Simulation summary

- amorphous InGaZnO<sub>4</sub>, In atom (with a share of the trapped electrons; neighbours O at 2.13, 2.15, 2.17 and 2.22 Å; nearest metal Ga at 2.74 Å; 5.53 Å from the defect) at interstitial H (charge -1; as a hydroxyl; nearest metals Ga at 2.5 Å, Ga at 2.7 Å, In at 2.7 Å, Zn at 2.7 Å and Ga at 2.8 Å): r²SCAN (remark: a learned potential made the glass; it may ionize in a larger cell; metals trap two of the electrons, and in HSE06 such forms are almost never as stable as charge +1; includes a lasting rearrangement of the glass) defect-induced increase in the s-electron population of the atom's sphere 0.06